{"formula": "cubic Y2O3", "sg": "Ia-3", "case": "As-for-O substitution", "xc": "r2SCAN with HSE06 band edges", "remark": "a further charge may be stable; this method missed its lab check", "highest stable charge q [e]": 5, "lowest stable net charge [e]": -1}
{"formula": "YNiGe", "sg": "Pnma", "case": "r2SCAN structure, axes b < a < c", "xc": "HSE06 hybrid DFT", "average carrier speed at the Fermi level [×10⁵ m/s]": 5.46}
{"formula": "zinc blende Si0.5Ge0.5", "case": "F interstitial defect, an ordered alloy, charge 0, spin 1/2, about Cs symmetry, nucleus: Si with 4 Ge at 2.36 to 2.40 Å, 2.36 Å from the atom with the most spin, mean of 3 alike", "xc": "r2SCAN on HSE06 geometries", "remark": "this charge is never the stable one", "local spin population from Voronoi analysis [electrons]": 0.048}
{"formula": "a free-standing (011) film of 4 cation layers cut from polar orthorhombic (Pca21) HfO2", "case": "polar axis c, with 3 H2O taken up on each face and 1 × (H⁺ taken off on the positive face and H⁺ added on the negative face) per 37 Å² cell", "xc": "r2SCAN+rVV10", "remark": "the same calculation in HSE06 missed its lab check; some molecules are loosely bound and turn easily; sensitive to the arrangement of H; the k-mesh can miss a band edge", "ionisation energy from the bulk band edge (polarisation's positive face) [eV]": 6.62, "ionization energy from the bulk VBM at the negative polar surface [eV]": 6.75}
{"formula": "gaseous GeH2(SMe2)", "case": "name: (dimethyl sulfide)dihydridogermanium", "xc": "binary-encounter-Bethe (BEB) theory on Hartree-Fock orbitals with an ωB97M-V threshold", "remark": "not checked against measurements", "total electron-impact ionization cross section at 8 eV [Å²]": 0.0491, "total electron-impact ionization cross section at 10 eV [Å²]": 0.848, "total electron-impact ionization cross section at 12 eV [Å²]": 1.89, "total electron-impact ionization cross section at 15 eV [Å²]": 3.72, "total electron-impact ionization cross section at 20 eV [Å²]": 6.81, "total electron-impact ionization cross section at 30 eV [Å²]": 11.1}
{"formula": "amorphous SiO2 with 4.1 Si-CH3 groups/nm²", "case": "O atom (in O4Ru; bonded to Ru, and to C of the surface) of reacted RuO4 (turned into CH3O4Ru (with CH3 from the slab, on Si)), coverage 0.69 per nm²", "xc": "r2SCAN ΔSCF on r2SCAN+rVV10 geometries", "remark": "its lab check passed, but had no case like this; one small patch, and a learned potential made the glass; other products may be lower; less sure, as electrons probably drifted into a level that the hole pulls down", "O 1s core-level binding energy (CLBE, from the surface's pre-adsorption vacuum level, aligned to one measured peak) [eV]": 537.56, "O 1s relative binding energy (substrate line set to zero) [eV]": 0.22, "core-hole screening contribution to the O 1s BE shift relative to the substrate signal [eV]": -0.89}
{"formula": "one V atom on free-standing graphene with a divacancy whose 4 rim atoms are replaced by N and O in turn", "xc": "rev-vdW-DF2 on r2SCAN+rVV10 geometries", "remark": "not checked against measurements; leaving the opening costs more", "through-plane migration barrier across the sheet from the landing site [eV]": 0.11}
{"formula": "InGaZnO4 quenched into the amorphous state at 270 K ps⁻¹", "case": "O atom (bonded to 1 In and 2 Zn; 2.90 Å from the defect) at an O vacancy holding one H (charge -1; as H on metal; the missing O was bonded to 1 In, 1 Ga and 2 Zn; nearest metals Ga at 1.9 Å, Zn at 2.1 Å, In at 2.3 Å, Ga at 2.4 Å and Zn at 2.5 Å)", "xc": "r2SCAN meta-GGA", "remark": "not checked against measurements; a learned potential made the glass; metals trap two of the electrons, and in HSE06 such forms are almost never as stable as charge +1; without the cell's charged background, about 0.2 eV higher per unit of positive charge; with the core hole its sign may differ", "O 1s BE shift (initial state only) vs. mean O BE of the defect-free film [eV]": -0.25, "change in the atom's initial-state O 1s binding energy on introducing the defect [eV]": 0.29}
{"formula": "gas-phase reaction SiMe(NMe2)3 → SiMe(NMe2)2 + NMe2", "xc": "ωB97M(2)//PBE0-D3(BJ)", "remark": "not checked against measurements", "BDE_298 [kJ mol⁻¹]": 415.4}
{"formula": "amorphous 1:3:6 indium-gallium-zinc oxide", "case": "Zn atom (bonded to 4 O and 1 H; to 4 O without the defect; 1.77 Å from the defect) at interstitial H (charge -1; as H on metal; nearest metals Ga at 1.7 Å, Zn at 1.8 Å, Ga at 2.2 Å, Ga at 2.6 Å and In at 3.5 Å)", "xc": "r2SCAN meta-GGA", "remark": "such values missed their lab check; a learned potential made the glass; usually not the lowest form at this charge", "C_Q (e²qQ/h) of ⁶⁷Zn [MHz]": 22.9, "EFG asymmetry parameter η": 0.34}
{"formula": "gaseous Te2", "case": "name: ditellurium", "xc": "ωB97M-V//ωB97X-D3(BJ)", "ground-state spin multiplicity (2S + 1)": 3}
{"formula": "Ti(NH2)F(a) → TiF(a) + NH2(a), TiN(100), N/Ti termination", "xc": "RPBE//rev-vdW-DF2", "remark": "this method puts whole depositions too far uphill", "energy of reaction with all species adsorbed separately [eV]": 1.61}
{"formula": "amorphous 4:2:3 indium-gallium-zinc oxide", "case": "O vacancy (charge +1; the missing O was bonded to 3 In and 1 Zn; nearest metals Zn at 2.0 Å, In at 2.1 Å, In at 2.5 Å, In at 3.0 Å and Zn at 3.6 Å)", "xc": "HSE06 hybrid DFT", "remark": "not checked against measurements; a learned potential made the glass; it may ionize in a larger cell", "E(q) − [E(q+1) + E(q−1)]/2 (positive means charge state q is never stable) [eV]": 0.95}
{"formula": "bare Mo(110)", "case": "surface Mo atom (bonded to 10 Mo, and to Ti and Cl of the adsorbate; level with the adsorbate-free surface's top heavy atom; one of 3 alike) beside the adsorbed product of the step TiCl4 → TiCl3* + Cl*, coverage 0.89 per nm²", "xc": "RPBE ΔSCF on r2SCAN+rVV10 geometries", "remark": "its lab check passed, but had no case like this; the product may have lower forms", "Mo 3d5/2 BE (vs. EF, one-point calibration to experiment) [eV]": 227.66, "Mo 3d5/2 relative binding energy (substrate line set to zero) [eV]": -0.24}
{"formula": "wurtzite Al0.75Sc0.25N with O on 6.25% of the anion sites and compensating vacancies on 2.08% of the cation sites", "case": "(0001) film at -3% biaxial strain, one quasi-random Al35Sc12N45O3 cell", "xc": "r2SCAN+rVV10", "mean Z*⊥(O), perpendicular to c [e]": -2.03, "mean BEC of O along c [e]": -2.78}
{"formula": "polar orthorhombic (Pca21) HfO2 with Si on 6.25% of the cation sites", "case": "stress-free, one quasi-random Hf30Si2O64 cell", "xc": "HSE06 on r2SCAN+rVV10 geometries", "remark": "not checked against measurements", "calculated bandgap (counting any defect levels) [eV]": 6.1}